Computed values

## polar orthorhombic HfO2 (space group Pca2_1) with 6.25% of the cations replaced by Al and 6.25% by Nb, fully relaxed, single Hf28Al2Nb2O64 SQS
DFT-LDA results
remark: not checked against measurements
ε∞ (mean): 5.21

## electron-attachment-induced cleavage of vapor-phase RuH2F2 into neutral RuHF2 and the atomic hydrogen anion
CCSD(T)//ωB97X-D3(BJ) results
remark: not checked against measurements
thermodynamic energy threshold E_thr at 0 K: 1.69 eV

## a shorted capacitor of tetragonal (P42/nmc) ZrO2 (100) between Ti-ended TiN(111) electrodes, 8 cation planes thick, clamped to the polar phase's lattice, pseudocubic indices, fourfold axis in the plane along the polar phase's long axis, rock-salt TiN strained to fit the film, abrupt single-domain model, at the narrower of its two interfaces
r2SCAN+rVV10 results
remark: not checked against measurements
area-normalised count of contacts from film oxygen to electrode titanium: 22.5 per nm²
minimum O(film)–Ti(electrode) interatomic distance d_min: 2.09 Å
interatomic distance averaged over O(film)···Ti(electrode) contacts: 2.17 Å
area-normalised count of contacts from film zirconium to electrode titanium: 26.3 per nm²
minimum Zr(film)–Ti(electrode) interatomic distance d_min: 2.86 Å
interatomic distance averaged over Zr(film)···Ti(electrode) contacts: 3.35 Å

## H2PO4⁻-mediated Si–N bond breaking in the Si(NH2)2F-NHSiH3 cluster model of silicon nitride in water, extra explicit waters: 3, etchant: 1 M, mechanism: associative
PBE0-D3(BJ)/SMD//B3LYP-D4 results
remark: this method missed its lab check; probably overstates the barrier, as another protonated group would leave first; rough, as its top isn't a saddle; ωB97M-V's Si-N barriers are far below those from measured etch rates
largest free energy barrier at 25 °C measured from the reactants or any preceding minimum: 50.3 kJ/mol
log10 of the pseudo-first-order Eyring rate constant per bond in s⁻¹ at 25 °C and 1 mol/L etchant: 4.0